Simulation summary

amorphous InGaZnO4 (cooled at 3 K/ps), O atom (of a hydroxyl; neighbours Zn at 1.96 Å (which has 4 O), In at 2.17 Å (6 O); H at 0.983 Å; 0.98 Å from the defect) at interstitial H (charge +1; as a hydroxyl; nearest metals Zn at 2.3 Å, Ga at 2.4 Å, In at 2.5 Å, In at 2.8 Å and Zn at 3.0 Å) by HSE06 ΔSCF on r²SCAN geometries (remark: a learned potential made the glass; includes a lasting rearrangement of the glass; without the cell's charged background, about 0.2 eV higher per unit of positive charge) → core-level O 1s binding-energy shift (relative to its element's mean in the defect-free film) 0.82 eV
ZnO, Ag_Zn-Vac_O associate, charge -1, atom: O with 3 Zn at 1.93 to 1.94 Å and 1 Ag at 2.36 Å, 2.4 Å from the defect by HSE06 ΔSCF on r²SCAN geometries (remark: such values missed their lab check) → core-level O 1s binding-energy shift (relative to the perfect crystal) -1.12 eV
dried amorphous SiO2, with strained, exposed Si and 1.4 free OH per nm², O atom (in C6H15O3Si; bonded to C and Si; one of 2 alike) of reacted Si(OEt)4 (split into C6H15O3Si (on O) and C2H5O (on Si)), coverage 0.69 per nm² by r²SCAN ΔSCF on r²SCAN+rVV10 geometries (remark: not checked against measurements; one small patch, and a learned potential made the glass; the surface is metastable, as it has a lower form; other products may be lower) → core-level O 1s binding-energy shift (relative to O bonded to C and Si in gaseous Si(OEt)4) 0.10 eV, initial-state part of the O 1s shift (relative to O bonded to C and Si in gaseous Si(OEt)4) 0.74 eV, final-state (screening) part of the O 1s shift (relative to O bonded to C and Si in gaseous Si(OEt)4) -0.64 eV
amorphous In-Ga-Zn oxide (In:Ga:Zn = 10:1:1), O atom (neighbours In at 2.15 Å (which has 3 O), In at 2.17 Å (5 O), In at 2.19 Å (5 O), In at 2.37 Å (6 O); 2.45 Å from the defect) at an O vacancy (charge 0; the missing O was bonded to 3 In; nearest metals In at 1.5 Å, In at 1.9 Å, In at 2.6 Å, In at 3.0 Å and In at 3.5 Å) by HSE06 ΔSCF on r²SCAN geometries (remark: not checked against measurements; a learned potential made the glass) → core-level O 1s binding-energy shift (relative to its element's mean in the defect-free film) 0.10 eV